We ran DFT-r2SCAN on β-mercury(II) sulfide [F-43m, #216] and found that its isotropic shear modulus μ (Hill approximation) is 13.93 GPa, its E_VRH is 38.69 GPa, its stiffness matrix element C11 is 67.10 GPa, its stiffness matrix element C12 is 53.04 GPa, its stiffness matrix element C44 is 21.97 GPa and its ν (Hill average) is 0.388. In the lab, HgS (F-43m) shows a C11 of 81.3 GPa (cubic), a C12 of 62.2 GPa (β, 300 K) and a C44 of 26.4 GPa (cubic).
We ran MACE-MPA-0 (machine-learned potential) on orthorhombic RuIr₂NbO₈ [Cmmm, #65] and found that its isotropic shear modulus μ (Hill approximation) is 63.84 GPa, its E_VRH is 175.8 GPa, its ν (Hill average) is 0.377, its isotropic aggregate VP is 6.135 km s⁻¹, its polycrystalline shear wave velocity is 2.729 km s⁻¹ and its Debye temperature ΘD from the average sound velocity is 407.3 K.
We ran GFN1-xTB (tight binding) on In2GaN3 [Pm] and found that its isotropic shear modulus μ (Hill approximation) is 36.59 GPa and its E_VRH is 95.83 GPa.
When trigonal Al₂NP [P3m1, #156] is calculated with PET-OMAD-S (machine-learned potential), the isotropic shear modulus μ (Hill approximation) is 46.00 GPa, the E_VRH is 121.0 GPa, the stiffness matrix element C11 is 162.2 GPa, the stiffness matrix element C12 is 74.68 GPa, the stiffness matrix element C13 is 65.97 GPa and the stiffness matrix element C33 is 264.6 GPa.
When rhombohedral ordered CdS₀.₅Te₀.₅ [R3m, #160] is calculated with MACE-MPA-0 (machine-learned potential), the isotropic shear modulus μ (Hill approximation) is 13.68 GPa, the E_VRH is 36.85 GPa, the stiffness matrix element C11 is 62.29 GPa, the stiffness matrix element C12 is 29.43 GPa, the stiffness matrix element C13 is 27.01 GPa and the stiffness matrix element C33 is 69.22 GPa.
When trigonal PbBrI [P3m1, #156] is calculated with DFT (LDA), the isotropic shear modulus μ (Hill approximation) is 8.98 GPa, the E_VRH is 23.43 GPa, the stiffness matrix element C11 is 36.05 GPa, the stiffness matrix element C12 is 12.76 GPa and the stiffness matrix element C13 is 14.68 GPa.
When orthorhombic TiMoCo₄ [Pmma, #51] is calculated with PET-OMat-S (machine-learned potential), the isotropic shear modulus μ (Hill approximation) is 108.9 GPa, the E_VRH is 274.0 GPa, the ν (Hill average) is 0.259, the isotropic aggregate VP is 6.206 km s⁻¹, the polycrystalline shear wave velocity is 3.541 km s⁻¹ and the Debye temperature ΘD from the average sound velocity is 510.4 K.
When orthorhombic Ga₂AlAs₂Sb [Imm2, #44] is calculated with PET-MAD-S 1.6 (machine-learned potential), the isotropic shear modulus μ (Hill approximation) is 36.01 GPa and the E_VRH is 90.03 GPa.